First-principles data

| crystal | symmetry | case | theory | result | measured |
|---|---|---|---|---|---|
| SiH8 | I-4m2 | at 1 GPa | GW (G₀W₀@r2SCAN) | theoretical electronic band gap 10.79 eV | - |
| Fe₃Pt₂Ni₅ | P4/mmm, No. 123 | - | SevenNet-l3i5 (machine-learned potential) | lowest q = 0 optical phonon frequency ν_opt (minus sign if imaginary) 47.44 cm⁻¹ | - |
| Nb₂Co₃Al₃ | P4mm, No. 99 | +2.25% uniaxial strain along [110] | DFT (PBEsol) | volume 13.6 Å^3/atom | - |
| InGaAs₂ | P3m1, No. 156 | - | HSE06 hybrid DFT | theoretical minimum direct energy gap 0.529 eV | Ga0.5In0.5As (alloy, F-43m): band gap = 0.72 eV (polycrystal, 300 K, direct, n = 5e16 to 2.5e18 cm-3, photoconductivity) |